Calculated properties

AlGa$_5$P$_6$ (space group Cm), -3% uniaxial strain along [010], other dimensions held; PBE+D3; calculated band gap 1.40 eV